{"formula": "C2H8N10", "sg": "P2_1/c", "xc": "r²SCAN+rVV10", "enthalpy of formation [eV atom⁻¹]": -0.1}